Hf2AgAu3 in P4mm, No. 99; DFT (r2SCAN); partial DOS of Hf 5d states at E_F per eV and Hf atom: 0.60; partial DOS of Ag 4d states at E_F per eV and Ag atom: 0.038; partial DOS of Au 5d states at E_F per eV and Au atom: 0.057
La2Ag3Ga in Pmm2, No. 25; DFT (r2SCAN); real relative permittivity (n² − k²) at 633 nm: -7.7; imaginary part of the dielectric function at 633 nm: 15
La2ScIr4Si3 in P-4m2, No. 115; DFT (r2SCAN); Bader partial charge averaged over La sites: 1.58 e; Bader partial charge averaged over Sc sites: 1.51 e; Bader partial charge averaged over Ir sites: -1.60 e; Bader partial charge averaged over Si sites: 0.57 e
C14 MgCo2; DFT (r2SCAN); 3d-projected electron count per Co site in the occupied bands: 7.9; Co 3d-band center vs. E_F (occupied states): -2.69 eV
SrPbTi2O6 in Amm2; DFT (r2SCAN); V_zz at the Ti nucleus: 2.21 ×10²¹ V/m²; EFG asymmetry parameter η at the Ti site: 0.31; magnitude of the Ti quadrupole coupling constant: 13.2 MHz; highest Ti NQR frequency: 2.80 MHz
Y4NBr2Cl3 in C2/m, No. 12; DFT (r2SCAN); ΔE_f: -2.02 eV per atom
SiO2 in C2/m; DFT (r2SCAN); E above hull: 21 meV atom⁻¹; atomisation energy per atom: 6.45 eV per atom; D_calc: 1.76 g/cm3 [measured: SiO2 (hexagonal): density = 2650 kg/m³ (298 K); SiO2 (α-tridymite): cohesive energy = 6.3675 eV per atom (0 K)]
Sr2MgPt2 in Immm, No. 71; DFT (r2SCAN) (remark: metallic, and in good metals electrons carry most of the heat); Pugh's ratio B/G: 2.13; speed of longitudinal sound waves: 3.61 km s⁻¹; transverse wave speed c_T: 1.94 km s⁻¹; mean acoustic wave velocity: 2.17 km s⁻¹; Debye temperature T_D: 222 K; minimum phonon thermal conductivity: 0.49 W/(m·K)
LiSr3In2 in P-3m1, No. 164; DFT (r2SCAN); average Bader volume of Li: 5.4 Å³; average Bader volume of Sr: 24.1 Å³; average Bader volume of In: 63.8 Å³
MgSnN2 in I-42d; DFT (r2SCAN); B_0: 134 GPa
Ag5Au6Sb in Immm; DFT (r2SCAN); interband part of Im ε(ω) at a photon energy of 3 eV: 8.2; interband part of Im ε(ω) at a photon energy of 5 eV: 4.5
RaLaZnRuO6 in Cm; DFT (r2SCAN); total magnetic moment per atom: 0.00 μ_B/atom
TlNiTcF6 in Imma, No. 74; r2SCAN+U shifted to the HSE06 gap; real part of the refractive index for E ∥ a at 589 nm: 1.83; real part of the refractive index for E ∥ b at 589 nm: 1.71; refractive index n_c at 589 nm: 1.70
CeNi9Si4 in I4/mcm, No. 140; DFT (r2SCAN); first-neighbor distance r(Ni–Si): 2.28 angstrom; nearest-neighbour spacing d(Ni–Ni): 2.36 angstrom; first-neighbor distance r(Ce–Ni): 3.13 angstrom
CaNpS3 in Pnma; DFT (r2SCAN); average volume per atom: 22.9 Å3/atom
Ba3MgNb2O9 in P-3m1; DFT (r2SCAN); energy separation ΔE to the next valence band: 0.00 eV
InSnSe2 in I4mm, No. 107; r2SCAN+rVV10; wavelength of the reflectance dip: 600 nm; reflectance R(λ_dip): 38 %
Pt2Sn in I4/mmm, No. 139; DFT (r2SCAN); free-carrier plasma energy without interband screening: 7.58 eV; lowest bare plasma energy over all polarisations: 7.01 eV; energy of the lowest plasmon mode: 14.82 eV; Q_LSP (−ε′/ε″) at 633 nm: 0.22; total solar absorptance of an opaque surface: 33 %; visible transmittance T_vis at a film thickness of 10 nm: 30 %
La5GaSe4 in I4/m, No. 87; r2SCAN+rVV10; first-neighbor distance r(La–Ga): 3.05 angstrom; first-neighbor distance r(La–Se): 3.06 angstrom
Sr3LaMn4O12 in P-42m; r2SCAN+U; theoretical E_gap: 0.00 eV
FrLaZnTe3 in Cmcm, No. 63; r2SCAN+rVV10; V_zz at the Fr nucleus: 6.80 ×10²¹ V/m²; EFG asymmetry parameter η at the Fr site: 0.72; V_zz at the La nucleus: 3.30 ×10²¹ V/m²; EFG asymmetry parameter η at the La site: 0.10; magnitude of the La quadrupole coupling constant: 16.4 MHz; highest La NQR frequency: 3.52 MHz
Li2CdFeCl6 in P1, No. 1; r2SCAN+U; ΔE_f: -1.57 eV per atom
Zr2Pd2Ag in P4/mbm, No. 127; DFT (r2SCAN); first-neighbor distance r(Zr–Pd): 2.69 angstrom; first-neighbor distance r(Pd–Ag): 2.94 angstrom
Cs4V2Se7 in C2/m, No. 12; r2SCAN+rVV10; m_h* (20° from c*): 0.29 m_0; effective hole mass parallel to b: 0.72 m_0; hole effective mass at 20° from the a axis: 11 m_0